Computed values

In₅Y₄Ba (P4/mmm, tetragonal) / r2SCAN meta-GGA (remark: doubtful) / density of states N(E) averaged over approximately EF ± 0.2 eV: 0.519 states/eV per atom
La₅B₂N₄O₂ (P-1, triclinic), F substitutional on O, 1-in-4 replacement / r2SCAN+D3(BJ) / density of states N(E) averaged over approximately EF ± 0.4 eV: 0.256 states/eV per atom
Sn₆AuNi(10-10) slab (R-3, rhombohedral), 9.2 Å thick film / TM / workfunction: 4.0 eV
CsFr₃H₄O₄ (P1, triclinic) / GGA-PBEsol / V/N: 18 Å3/atom
CdHg3Se4 (Pmn21) / HISS / calculated largest spacing between adjacent energy levels near the Fermi level: 0.653 eV / calculated energy gap between occupied and unoccupied states: 0.653 eV
tetragonal Cr₂B, Co substitutional on Cr, 1-in-16 replacement / r2SCAN meta-GGA / a: 5.103 angstrom / unit-cell parameter c: 4.225 angstrom / ⟨d⟩ from the doped site to its 15 NNs: 2.497 angstrom / relative change in mean atomic volume: -0.674 %
SnGa₂ZnN₄ (Pmm2, orthorhombic), neutral native N interstitial, periodic cell with 32 atoms / optB88-vdW / calculated largest spacing between adjacent energy levels near the Fermi level: 0.585 eV / calculated energy gap between occupied and unoccupied states: 0.000 eV
YHOS(010) slab (P2₁/m, monoclinic), 3.9 Å thick film / HISS / calculated band gap: 4.7 eV